DFT (r2SCAN) gives the bound vacancy–helium pair in Pd (Fm-3m) (nearest neighbors of He: 12 Pd) (remark: run without spin, though r2SCAN would give the crystal moments) a shortest helium-palladium distance of 2.75 Å and a He offset from the closest perfect-lattice Pd position (a vacancy) of 0.00 Å.